DFT results

Formula & Space group & Method & Remark & Mean first-shell distance at the Fe site [Å] \\
\hline
FePu$_{2}$ & No. 189 & GGA-PBEsol & doubtful: the result may have an error that comes from the set-up or the analysis & 2.772 \\
CCoFeSi$_{2}$Y$_{2}$ & No. 8 & r²SCAN & - & 1.752 \\